Calculated properties

Within mBEEF, Se_As in InGa3P3As in R3m (sublattice concentration 1/4) (remark: doubtful: it includes the strain energy of another functional's geometry) is found to have a substitution energy of 0.4 eV. Sb substituting for Se in Ga3AlSeTe5 in Cm (1 in 5) was studied in r2SCAN+rVV10 (remark: doubtful: it includes the strain energy of another functional's geometry), where its substitution energy equals 1.5 eV. Within PET-MAD-S 1.6+D3(BJ) (machine-learned potential), Br_S (site 1 of 7) in In8SeS7 in Pm (sublattice concentration 1/14) is found to have a substitution energy of 0.2 eV. Within r²SCAN, Zn_Ga in Ba2Pt5Ga4 in Fmmm (sublattice concentration 1/12) is found to have a substitution energy of 0.3 eV. Cl_O (site 1 of 2) in trirutile WV2O6 (sublattice concentration 1/24) was studied in GGA-PBEsol (remark: doubtful), where its substitution energy equals 2.8 eV. Within r²SCAN, Ag substituting for Cr in Cr3Si in Pm-3n (1 in 24) is found to have a substitution energy of 3.5 eV. Sb_Si in KEuSiS4 in P21/m (sublattice concentration 1/4) was studied in GGA-PBEsol, where its substitution energy equals 1.9 eV. Li_Cd in Cs3CdCl5 in I4/mcm (sublattice concentration 1/4) was studied in r²SCAN, where its substitution energy equals 0.8 eV. Ta_Ti in TiRh3In2 in P4/mmm (sublattice concentration 1/4) was studied in SevenNet-0 (machine-learned potential), where its substitution energy equals 0.9 eV. Within rVV10, Bi_Ta in TaMoS4 in R3m (sublattice concentration 1/4) is found to have a substitution energy of 5.0 eV. Within DFT-LDA, Pb_Bi (next to 3 Bi and 3 Se) in SnBiSe in P3m1 (sublattice concentration 1/8) (remark: doubtful: it includes the strain energy of another functional's geometry) is found to have a substitution energy of 0.1 eV. Within GGA-PBEsol, P_As (next to 3 Hf and 3 Y) in Y5Hf3As8 in R-3m (sublattice concentration 1/16) is found to have a substitution energy of -0.3 eV. Within HSE, Fe_Ir in Ti3IrO in I4/mcm (sublattice concentration 1/8) is found to have a substitution energy of 3.3 eV. Within SOGGA, Cl_C in Ti2AlC MAX phase in P63/mmc (sublattice concentration 1/8) (remark: doubtful: it includes the strain energy of another functional's geometry) is found to have a substitution energy of 1.3 eV. Within PET-OMat-S (machine-learned potential), Ga_Zn (next to 4 Te) in Zn5STe4 in Cm (sublattice concentration 1/25) is found to have a substitution energy of 0.6 eV. Within GGA-PBEsol, Pt_Ag in Rb2AgBr3 in Pnma (sublattice concentration 1/8) is found to have a substitution energy of 2.5 eV.